r²SCAN+rVV10 gives NaNO3 (space group Pnma) a net magnetic moment μ of 0.00 μB per atom.